Calculated properties

[GFN1-xTB (tight binding)] Si3C5 in P-43m, No. 215, under biaxial strain of -2.25% in the (001) plane: energy relative to the unstrained cell = 14.18 meV/atom, mean in-plane stress, positive in tension = -10.71 GPa
[PET-OMat-S (machine-learned potential)] CoPdSi2 in P4mm, No. 99: shear modulus (Hill average) = 66.61 GPa, Young's modulus (Hill average) = 176.9 GPa, Poisson's ratio (Hill average) = 0.328, longitudinal speed of sound in a polycrystal = 6.033 km/s, transverse speed of sound in a polycrystal = 3.053 km/s, elastic Debye temperature = 434.8 K